Within r2SCAN meta-GGA, Ti-substituted SnO2 (P42/mnm, Sn-site dopant fraction x = 6.25%, N_Ti = 1.7×10²¹ cm⁻³) (periodic neutral impurities, r2SCAN lattice of the undoped host, spin-orbit coupling neglected) (remark: not checked against measurements) is found to have a mean energy of the second-lowest Ti d level in the conduction band (above the valence band edge) of 3.43 eV, a bottom of the second-lowest Ti d level in the conduction band (above the valence band edge) of 3.32 eV, a top of the second-lowest Ti d level in the conduction band (above the valence band edge) of 3.51 eV, a filling of the second-lowest Ti d level in the conduction band of 0.0 % and a share on Ti of the second-lowest Ti d level in the conduction band of 83 %.

Within r2SCAN meta-GGA, heavily titanium-doped SnO2 (P42/mnm) with 2.08% tin-site substitution (5.7×10²⁰ cm⁻³) (periodic neutral impurities, r2SCAN lattice of the undoped host, spin-orbit coupling neglected) (remark: not checked against measurements) is found to have a mean energy of the second-lowest Ti d level in the conduction band (above the valence band edge) of 3.48 eV, a bottom of the second-lowest Ti d level in the conduction band (above the valence band edge) of 3.34 eV, a top of the second-lowest Ti d level in the conduction band (above the valence band edge) of 3.54 eV, a filling of the second-lowest Ti d level in the conduction band of 0.0 % and a share on Ti of the second-lowest Ti d level in the conduction band of 78 %.

Ti-doped InGaZnO4 (R3m, 11.1% of Ga sites substituted, 1.4×10²¹ cm⁻³) (crystalline, separate Ga and Zn layers, periodic dopants (q = 0), undoped r2SCAN cell, w/o SOC) was studied in LAK on r2SCAN geometries (remark: not checked against measurements), where its mean energy of the second-lowest Ti d level in the conduction band (above the valence band edge) equals 3.78 eV, its bottom of the second-lowest Ti d level in the conduction band (above the valence band edge) equals 3.53 eV, its top of the second-lowest Ti d level in the conduction band (above the valence band edge) equals 4.20 eV, its filling of the second-lowest Ti d level in the conduction band equals 0.0 % and its share on Ti of the second-lowest Ti d level in the conduction band equals 74 %.

Within LAK on r2SCAN geometries, InGaZnO4:Ti (R3m) at a doping concentration of 7.7×10²⁰ cm⁻³ (6.25% of Zn replaced) (crystalline, separate Ga and Zn layers, periodic dopants (q = 0), undoped r2SCAN cell, w/o SOC) (remark: not checked against measurements) is found to have a mean energy of the second-lowest Ti d level in the conduction band (above the valence band edge) of 3.70 eV, a bottom of the second-lowest Ti d level in the conduction band (above the valence band edge) of 3.61 eV, a top of the second-lowest Ti d level in the conduction band (above the valence band edge) of 3.76 eV, a filling of the second-lowest Ti d level in the conduction band of 0.0 % and a share on Ti of the second-lowest Ti d level in the conduction band of 71 %.

heavily titanium-doped SnO2 (P42/mnm) with 3.12% tin-site substitution (8.6×10²⁰ cm⁻³) (periodic neutral impurities, r2SCAN lattice of the undoped host, spin-orbit coupling neglected) was studied in LAK on r2SCAN geometries (remark: not checked against measurements), where its mean energy of the second-lowest Ti d level in the conduction band (above the valence band edge) equals 3.63 eV, its bottom of the second-lowest Ti d level in the conduction band (above the valence band edge) equals 3.57 eV, its top of the second-lowest Ti d level in the conduction band (above the valence band edge) equals 3.68 eV, its filling of the second-lowest Ti d level in the conduction band equals 0.0 % and its share on Ti of the second-lowest Ti d level in the conduction band equals 83 %.